First-principles data

According to DFT (r2SCAN), Sr3Cu2Au4 (space group C2/m, No. 12) has an elastic stiffness constant C46 of 3.4 GPa.

According to DFT (r2SCAN), CaY2In3 (space group P4/mmm, No. 123) has an elastic stiffness constant C11 of 69.5 GPa, an elastic stiffness constant C12 of 41.1 GPa, an elastic stiffness constant C13 of 46.4 GPa, an elastic stiffness constant C33 of 64.6 GPa, an elastic stiffness constant C44 of 45.4 GPa and an elastic stiffness constant C66 of 47.9 GPa.

At the DFT (r2SCAN) level, titanite-type CaAlTaO5 shows an elastic stiffness constant C11 of 159 GPa, an elastic stiffness constant C12 of 80.6 GPa, an elastic stiffness constant C13 of 64.8 GPa, an elastic stiffness constant C22 of 297 GPa, an elastic stiffness constant C23 of 84.5 GPa and an elastic stiffness constant C33 of 243 GPa.

According to DFT (r2SCAN), La2PdCu2 (space group C2/m) has an elastic stiffness constant C11 of 80.6 GPa, an elastic stiffness constant C12 of 55.2 GPa, an elastic stiffness constant C13 of 49.2 GPa, an elastic stiffness constant C22 of 88.1 GPa, an elastic stiffness constant C23 of 54.0 GPa and an elastic stiffness constant C33 of 79.3 GPa.

At the DFT (r2SCAN) level, ScMgPd6 (space group P4/mmm, No. 123) shows an elastic stiffness constant C11 of 183 GPa, an elastic stiffness constant C12 of 134 GPa, an elastic stiffness constant C13 of 133 GPa, an elastic stiffness constant C33 of 181 GPa, an elastic stiffness constant C44 of 78.5 GPa and an elastic stiffness constant C66 of 79.4 GPa.

At the r²SCAN+rVV10 level, In3Se2 (space group R-3m, No. 166) shows an elastic stiffness constant C11 of 71.7 GPa, an elastic stiffness constant C12 of 27.4 GPa, an elastic stiffness constant C13 of 30.9 GPa, an elastic stiffness constant C33 of 54.3 GPa, an elastic stiffness constant C44 of 29.7 GPa and an elastic stiffness constant C14 of -11.9 GPa.

At the DFT (r2SCAN) level, W3Al2Si4 (space group C2, No. 5) shows an elastic stiffness constant C44 of 150 GPa, an elastic stiffness constant C55 of 131 GPa, an elastic stiffness constant C66 of 172 GPa, an elastic stiffness constant C15 of 2.1 GPa, an elastic stiffness constant C25 of -1.5 GPa and an elastic stiffness constant C35 of 3.3 GPa.

At the DFT (r2SCAN) level, ScPd4Sn (space group C2/m, No. 12) shows an elastic stiffness constant C46 of -10.1 GPa.

According to DFT (r2SCAN), Sr4GeN4 (space group C2/c, No. 15) has an elastic stiffness constant C46 of -3.3 GPa.

At the DFT (r2SCAN) level, LaYIr2Ga4 (space group Amm2, No. 38) (remark: elastically unstable) shows an elastic stiffness constant C11 of 105 GPa, an elastic stiffness constant C12 of 116 GPa, an elastic stiffness constant C13 of 58.3 GPa, an elastic stiffness constant C22 of 192 GPa, an elastic stiffness constant C23 of 81.4 GPa and an elastic stiffness constant C33 of 102 GPa.

According to DFT (r2SCAN), Zr5Zn (space group C2/m) has an elastic stiffness constant C44 of 45.9 GPa, an elastic stiffness constant C55 of 38.6 GPa, an elastic stiffness constant C66 of 55.8 GPa, an elastic stiffness constant C15 of 3.0 GPa, an elastic stiffness constant C25 of -8.5 GPa and an elastic stiffness constant C35 of 4.3 GPa.

At the DFT (r2SCAN) level, BaAg3Si2 (space group C2/m, No. 12) shows an elastic stiffness constant C46 of 2.7 GPa.

At the DFT (r2SCAN) level, LaMg3 (space group P63/mmc) shows an elastic stiffness constant C11 of 57.6 GPa, an elastic stiffness constant C12 of 26.9 GPa, an elastic stiffness constant C13 of 20.8 GPa, an elastic stiffness constant C33 of 77.7 GPa and an elastic stiffness constant C44 of 11.3 GPa.

At the r²SCAN+U level, Mn2Te3O8 (space group C2/c, No. 15) shows an elastic stiffness constant C44 of 19.3 GPa, an elastic stiffness constant C55 of 34.0 GPa, an elastic stiffness constant C66 of 17.0 GPa, an elastic stiffness constant C15 of 0.0 GPa, an elastic stiffness constant C25 of 8.1 GPa and an elastic stiffness constant C35 of -10.0 GPa.

At the r²SCAN+rVV10 level, (C6H8N2)(C6I2F4) (space group P-1, No. 2) shows an elastic stiffness constant C44 of 7.0 GPa, an elastic stiffness constant C55 of 16.9 GPa, an elastic stiffness constant C66 of 11.4 GPa, an elastic stiffness constant C14 of -3.5 GPa, an elastic stiffness constant C15 of -11.9 GPa and an elastic stiffness constant C16 of 4.5 GPa.

According to r²SCAN+U, TiTaO4 (space group P21/c, No. 14) has an elastic stiffness constant C44 of 148 GPa, an elastic stiffness constant C55 of 92.2 GPa, an elastic stiffness constant C66 of 185 GPa, an elastic stiffness constant C15 of 16.4 GPa, an elastic stiffness constant C25 of -27.4 GPa and an elastic stiffness constant C35 of 0.4 GPa.